When Bi₆S₂Te₇ [C2/m, #12] is calculated with SG4 (remark: doubtful: it includes the strain energy of another functional's geometry), the formation energy is -0.2 eV/atom.

When BaAl2ZrO6 [R-3] is calculated with DD-r2SCANH, the calculated band gap is 6.9 eV.

When ZnS0.5Te0.5 (alloy) is measured, the band gap is 2.36 eV. We ran GW (G₀W₀@HSE06) on Zn₂STe [I4̄2d, #122] and found that its calculated band gap is 3.0 eV.

When NaSrSb [P6₃/mmc, #194] (+1% uniaxial strain along [1-100], other dimensions held) is calculated with TPSSh, the calculated band gap is 0.3 eV.

When C₄H₁₂Br₄FeN [F4̄3m, #216] is calculated with rVV10 (remark: without LO-TO splitting), the highest zone-center phonon frequency is 3077 cm-1.

When PtNi7 [P-6m2] is calculated with PBEsol+DMFT, the largest lasting moment of a d shell in the paramagnet is 0.434 μB, the largest instantaneous moment of a d shell is 1.049 μB and the mass enhancement of the quasiparticles is 2.250.

When KAg3HfTe4 [P-43m] is calculated with AM05, the formation energy is -0.5 eV/atom.

When Cs₄BiPO₅ [Cm, #8] is calculated with hybrid DFT (HSE06), the calculated smallest direct gap is 2.708 eV and the median energy of the optical transitions is 8.600 eV.